Computed values

AlSb(100) with a PrCd(100) overlayer, lattice match 2; r2SCAN+rVV10; shortest distance across: 3.05 Å; interface dipole: -2.08 eV
hexagonal GaN(11-20) with a HfB2(11-20) overlayer; r2SCAN+rVV10; shortest distance across: 1.57 Å; interface dipole: 0.676 eV
LiF(100) with an Ag(100) overlayer; r2SCAN+rVV10; shortest distance across: 2.73 Å; interface dipole: 1.15 eV
tetragonal BaTiO3(100) with a ScSb(100) overlayer; r2SCAN+rVV10; shortest distance across: 2.38 Å; interface dipole: 0.0214 eV
Fm-3m Pt(111) on P63mc AlN(11-20); r2SCAN+rVV10; shortest distance across: 2.13 Å; interface dipole: 1.23 eV
Fm-3m Ag(100) on Ia-3d Y3Al5O12(110); r2SCAN+rVV10; shortest distance across: 2.25 Å
Pm-3m FeRh(110) on F-43m SiC(110); r2SCAN+rVV10; shortest distance across: 1.96 Å; interface dipole: -0.607 eV
hexagonal BN(0001) with a Nb3Ge(100) overlayer, lattice match 2; r2SCAN+rVV10; shortest distance across: 2.51 Å; interface dipole: 1.06 eV
cubic ZnS(100) with a CuSe2(010) overlayer; r2SCAN+rVV10; shortest distance across: 2.54 Å; interface dipole: -0.489 eV
Fm-3m Ag(100) on Im-3 IrAs3(100); r2SCAN+rVV10; shortest distance across: 2.55 Å; interface dipole: -0.749 eV
P63/mmc Zr(10-11) on F-43m AlSb(110); r2SCAN+rVV10; shortest distance across: 2.82 Å; interface dipole: -0.586 eV
Fd-3m Si(111) on R-3m RbTmO2(10-14); r2SCAN+rVV10; shortest distance across: 1.68 Å